Simulation summary

CsSbPo2 (space group P21/c), self-trapped electron by r2SCAN+rVV10 (remark: no self-trapped carrier was found) -> self-trapping energy 0.00 eV
ε-Cu3Sn (space group #59), dilute solid solution of indium by r²SCAN (remark: it replaces Sn; with a chemical potential of 0.0 eV for the replaced atom) -> solution energy E_sol (elemental solute reference) -0.18 eV
MgZn2N2 (space group #164), Mg-site Li by DD-RSH-CAM -> (-/0) acceptor level above the valence band 0.01 eV, (-/0) acceptor level below the conduction band 1.61 eV
Au3Sn2Sb2(20-1) slab (space group #12), outermost layer half a plane of Au, subsurface AuSb by r2SCAN+rVV10 -> work function Φ 4.55 eV